Simulation summary

Within PBE, a sheet of V2MoO8 (remark: doubtful) is found to have an ionization energy of 8.41 eV.